Calculated properties

Formula, Symmetry, Case, Method, Computed smallest direct gap [eV]
Hf2PtS5Se, -, "sheet, +1% uniaxial strain in its plane, at right angles to a shortest lattice vector", PBE, 1.166
Zr2HfO6, No. 139, -, r²SCAN, 4.155